Formula	Space group	System	Theory	Vacuum work function [eV]
VW	Fd-3m	(211) surface	r2SCAN meta-GGA	4.1
BaLa₃Ga₄	#47	(001) surface, same orientation, cut at a different position	r²SCAN+rVV10	2.5
Mn₄Fe₃Ga₂	#2	(01-1) surface	r2SCAN meta-GGA	4.0
PtBe	#198	(201) surface	r2SCAN meta-GGA	5.0
MgPt₂Si	#194	(11-20) surface	r2SCAN meta-GGA	4.7
Ni₅Ge₃	#15	(001) surface, nonmagnetic calculation	r2SCAN meta-GGA	4.8
Ta₆BCN	#149	(0001) surface	r2SCAN meta-GGA	4.9
Pd₁₃Si₂	#2	(012) surface	r2SCAN meta-GGA	4.8